First-principles data

- MoNbN$_2$ [No. 25]: DFT-LDA formation energy -1.2 eV atom⁻¹
- V$_3$Ga$_3$N$_8$ [No. 6]: DFT (PBE) (remark: doubtful: it includes the strain energy of another functional's geometry) formation energy -0.4 eV atom⁻¹
- CuNiLi$_2$O$_4$ [No. 119]: r2SCAN meta-GGA (remark: doubtful: it includes the strain energy of another functional's geometry) formation energy -1.4 eV atom⁻¹
- wurtzite AlSb [P63mc]: PBEsol+SOC (remark: doubtful: it includes the strain energy of another functional's geometry) formation energy -0.1 eV atom⁻¹ [experiment: AlSb (cubic, F-43m): formation enthalpy = -50.2 kJ/mol (298 K)]
- Ga$_2$InBP$_4$ [No. 156]: PET-OMat-S (machine-learned potential) formation energy -0.1 eV atom⁻¹
- MgSnO2I2 [Pmm2]: DFT-LDA formation energy -1.8 eV atom⁻¹
- Cu2ZnSnO4 [P-3m1]: DFT (PBEsol) formation energy -0.8 eV atom⁻¹
- Lu2FeGa8 [P4/mmm]: DFT (PBE) formation energy -0.4 eV atom⁻¹